Calculated properties

At the PBEsol level, the neutral point defect V_Sr in Ga4AuPd3Sr2 (P-4m2) (30 atoms per supercell) shows a DOS near EF (about ±0.4 eV) of 0.484 states/eV per atom.
At the r2SCAN level, Si substituting for C in Ta3Al2C (P4132) (1 in 4) shows a ΔE_sub of 2.75 eV.
At the PBEsol level, Ga3In3Sc2N8 (Cm) shows a calculated width of the largest electronic gap close to EF of 1.135 eV and a calculated energy separation between the highest filled and lowest empty states of 1.135 eV.
According to PET-OMAD-S (machine-learned potential), the neutral point defect V_C (next to 6 Zr) in Zr3Hf3C2N4 (P3m1) (36-atom cell, chemical potentials of the pure elements) has an E_form of 1.51 eV.
At the SCAN+rVV10 level, the point defect Au_Co in Co4FeHf (F-43m) (1 of 16 replaced) (remark: doubtful: it includes the strain energy of another functional's geometry) shows a ΔE_sub of 0.45 eV.
According to rev-vdW-DF2, Mo substituting for As (6-fold site) in alpha-As2Te3 (C2/m) (8.33% Mo) has a total magnetic moment per cell of 3.002 Bohr magnetons and a largest single-site spin moment (m_max) of 1.929 Bohr magnetons.
At the r2SCAN+rVV10 level, a vanadium substitutional in copper (Cu) (Fm-3m) (6.25% V doping) shows a DOS near EF (about ±0.4 eV) of 0.378 states/eV per atom, a spin polarization near EF of 10.10 %, a total magnetic moment per cell of 2.905 Bohr magnetons and a largest single-site spin moment (m_max) of 2.060 Bohr magnetons.
According to LDA, two-layer pseudowollastonite (calcium metasilicate) (remark: doubtful: it includes the strain energy of another functional's geometry) has a formation enthalpy of -3.38 eV atom⁻¹. Experiment gives it a formation enthalpy of -1631 kJ/mol (α-wollastonite, 298 K, α denotes the high-temperature form).
According to HSEsol, CuMg4O5 (I4/mmm) has a total magnetic moment per atom of 0.10 μB per atom.
According to HSE06, the (110) surface of Y2NiZn (Fm-3m) (4.8 Å film) has a DOS near EF (about ±0.2 eV) of 0.684 states/eV per atom.
At the HSE06 level, the point defect Al_Si in MoTa2Si2 (P4/mbm) (1 of 12 replaced) shows a ΔE_sub of 0.83 eV.
According to PET-OMat-S (machine-learned potential), a freestanding sheet of CdV2Cl6 (C2/m) (layer number N = 1) (remark: not the ground state; doubtful: it includes the strain energy of another functional's geometry) has a formation enthalpy of -1.32 eV atom⁻¹.
At the LDA level, NiTiGeSi (Pmn21) shows a DOS near EF (about ±0.2 eV) of 0.324 states/eV per atom.
At the HSE06 level, PdNa2H6 (Fm-3m) shows a calculated direct band gap of 4.737 eV and a directionally averaged hole effective mass (harmonic mean) of 0.959 mₑ.
At the r2SCAN level, the (010) surface of La2ZnIrO6 (P21/c) (5.7 Å film) shows a calculated E_gap of 0.56 eV.
At the HSE06+D3 level, a freestanding sheet of MoSeTe (Pnnm) (2 layers thick) shows an EA of 3.71 eV.
According to r2SCAN, a (10-10)-oriented surface of Nb2YB6 (P6/mmm) (18.8 Å thick) has an E_surf of 3.68 J/m2.
At the PBEsol+U level, the point defect Co_Ge in rutile germanium oxide (1 of 16 replaced) (remark: doubtful: the run may have ended in a false, metastable or unconverged electronic or spin state) shows a total magnetic moment per cell of 4.917 Bohr magnetons and a largest single-site spin moment (m_max) of 3.365 Bohr magnetons.
According to r2SCAN, the point defect Cl_O (site 2 of 2) in Cu2ScYO4 (P-3m1) (1 of 16 replaced) has a total magnetic moment per cell of 1 Bohr magnetons and a largest single-site spin moment (m_max) of 0.157 Bohr magnetons.
At the HSE12s level, the point defect In_Au in AuTa4C3 (P63/mmc) (16.7% In doping) shows a DOS near EF (about ±0.4 eV) of 0.310 states/eV per atom.
According to PBEsol, the point defect Mn_Ge in Cr3Ge (Pm-3n) (1 of 8 replaced) has a DOS near EF (about ±0.4 eV) of 0.818 states/eV per atom, a spin polarization near EF of 1.94 % and a largest single-site spin moment (m_max) of 1.408 Bohr magnetons.
At the HISS level, CuY3GeS7 (P63) shows a calculated width of the largest electronic gap close to EF of 3.362 eV and a calculated energy separation between the highest filled and lowest empty states of 3.362 eV. In the lab, it shows a band gap of 2.12 eV (hexagonal, approximate value).
At the PBEsol level, the neutral point defect Ba_i in VBa2PO7 (Cm) (33 atoms per supercell) shows a calculated width of the largest electronic gap close to EF of 3.277 eV and a calculated energy separation between the highest filled and lowest empty states of 0.000 eV.
According to HISS, a (11-20)-oriented surface of InTi4GeC2 (P-6m2) (7.7 Å thick) has a calculated E_gap of 0.00 eV.